Simulation summary

encounter complex of InCl3 and CH3CH(CH3)OH in the gas-phase protolysis yielding In(CH3CH(CH3)O)Cl2 and HCl, singlet by ωB97X-D3(BJ) -> In-Cl distance (bond that the reaction breaks) 2.32 Å, In-Cl Mayer bond order (bond that the reaction breaks) 0.96, H-O distance (bond that the reaction breaks) 0.97 Å, H-O Mayer bond order (bond that the reaction breaks) 0.94, In-O distance (bond that the reaction forms) 2.23 Å, In-O Mayer bond order (bond that the reaction forms) 0.33
the reactant complex of the gas-phase insertion InCl3 + SiHCl → In(SiHCl2)Cl2, singlet by ωB97X-D3(BJ) -> In-Cl distance (bond that the reaction breaks) 2.46 Å, In-Cl Mayer bond order (bond that the reaction breaks) 0.54, In-Si distance (bond that the reaction forms) 3.30 Å, In-Si Mayer bond order (bond that the reaction forms) 0.04, Si-Cl distance (bond that the reaction forms) 2.33 Å, Si-Cl Mayer bond order (bond that the reaction forms) 0.69